We ran DFT-PBEsol on Ti substituting for Ta in TaRhNiZn [I-4m2] (1 in 8) (remark: doubtful: the average over energy may be far from the value at the Fermi level itself, and can even change the other way) and found that its DOS near E_F (about ±0.4 eV) is 0.444 states/eV per atom.
We ran rev-vdW-DF2 on BaGa2Ge2 [P-3m1] (remark: doubtful: it includes the strain energy of another functional's geometry) and found that its E_f is -0.36 eV/atom.
When Ru4PdSi5 [P4/mmm] is calculated with PET-OMat-S (machine-learned potential), the lowest zone-centre optic mode frequency (negative when imaginary) is 46.22 cm⁻¹.
When AgCd2GaSe4(010) surface [Cm] (10.4 Å thick film) is calculated with PBEsol+D3(BJ), the ionization potential is 5.30 eV.
When the (100) surface of Ca3N2 (calcium nitride) [C2/m] (12.1 Å thick film) is calculated with DFT-r2SCAN, the surface energy is 0.93 J m⁻².
When sulfur at the oxygen position in double perovskite Sr2CoNbO6 [Fm-3m] (1 out of 24) is calculated with DFT-PBEsol, the energy of substitution is 4.14 eV.
When YRhAl5 [P4/mmm] is calculated with MS1, the E_f is -0.65 eV/atom.
When Cs2AcBiTe4 [P2/m] is calculated with MACE-MPA-0 (machine-learned potential), the bulk modulus B is 23 GPa.